Computed values

Calculations on Zr_{i} migration in hexagonal La2O3 (path: the lowest for long-range travel within one plane, charge +2) with PBEsol (remark: a rival form or path lies close; the supercell may bias an open shell's anisotropy; not checked against measurements) yield a slope of the migration barrier with tensile biaxial strain in the (001) plane of 288 meV/%, a slope of the migration barrier with tensile strain under uniaxial stress along [100] (minimum over orientations) of 13 meV/% and a slope of the migration barrier with tensile strain under uniaxial stress along [100] (maximum over orientations) of 87 meV/%.
Calculations on Cr_{i} migration in alpha-quartz GeO2 (path: the lowest for long-range travel along one line, charge +3) with HSE06 (remark: a rival form or path lies close; the supercell may bias an open shell's anisotropy; not checked against measurements) yield a slope of the migration barrier with tensile biaxial strain in the (001) plane of -41 meV/%, a slope of the migration barrier with tensile strain under uniaxial stress along [100] (minimum over orientations) of -23 meV/% and a slope of the migration barrier with tensile strain under uniaxial stress along [100] (maximum over orientations) of -9 meV/%.